We ran rev-vdW-DF2 on the reaction HCl* + O* → OH* + Cl* on Si-terminated C54-TiSi2(111) and found that its TS Cl···H distance (bond cleavage) is 1.49 Å, its H–O distance in the transition state, forming bond is 1.29 Å, its imaginary frequency of the transition state (magnitude, rigid slab) is 344 cm-1, its q_ads(TS), net Bader charge is -1.49 e and its E_ZPE(TS) − E_ZPE(IS) is -0.04 eV.

When the surface reaction HCl* + O* → OH* + Cl* on the Al/Sc-terminated Al3Sc(111) surface is calculated with rev-vdW-DF2, the TS Cl···H distance (bond cleavage) is 1.41 Å, the H–O distance in the transition state, forming bond is 1.51 Å, the imaginary frequency of the transition state (magnitude, rigid slab) is 144 cm-1, the q_ads(TS), net Bader charge is -1.70 e and the E_ZPE(TS) − E_ZPE(IS) is -0.01 eV.

When the reaction HCl* → Cl* + H* on Al-terminated θ-CuAl2(001) precovered with 9.6 Cl per nm² (slab area 1.46 × 10⁻¹⁴ cm² per cell) is calculated with rev-vdW-DF2 (remark: the layer has a lower arrangement that the search missed; the surface itself rearranges; may include a further rebuilding of the surface), the TS Cl···H distance (bond cleavage) is 1.46 Å, the imaginary frequency of the transition state (magnitude, rigid slab) is 515 cm-1 and the E_ZPE(TS) − E_ZPE(IS) is -0.09 eV.

We ran rev-vdW-DF2 on the reaction HCl* + O* → OH* + Cl* on Ni-terminated δ-Ni2Si(100) (axes b < a < c) and found that its TS Cl···H distance (bond cleavage) is 1.30 Å, its H–O distance in the transition state, forming bond is 2.65 Å, its imaginary frequency of the transition state (magnitude, rigid slab) is 53 cm-1, its q_ads(TS), net Bader charge is -1.32 e and its E_ZPE(TS) − E_ZPE(IS) is -0.01 eV.